Calculated properties

DFT-r2SCAN predicts that a (100) slab of Ge1 La8 O26 Si5 Sr2 [P1, No. 1] has a γ_surf of 0.94 J/m2.
r2SCANh gives Ag16 B1 Ca7 Se16 [Cm, No. 8] a theoretical E_gap of 0.00 eV.
DFT-PBEsol predicts that Ge1 Hf1 [Pnma, No. 62] has a bulk modulus of 140 GPa.
r2SCAN+rVV10 predicts that A15 Mo3Pt [Pm-3n, No. 223] has a magnetic moment of 0.00 μB/atom.